TiNiSi2, (001) film, about 10 Å thick (on the ordered crystal's own axes), with Ta for the outermost Ti by PBEsol => work function Φ 4.13 eV
AlIn3N4 in No. 6 by PBE => atomic volume 14.5 Å^3/atom